formula & symmetry & case & method & remark & result \\
\hline
chalcopyrite AgInS$_2$ & - & -0.5% uniaxial strain parallel to [110] & PBEsol & doubtful: the gap is so narrow that the bands may be inverted & CBM effective mass 0.06 mₑ \\
LaSm$_3$N$_4$ & Pm-3m, #221 & - & r2SCAN & - & atomic volume 16.7 A^3/atom \\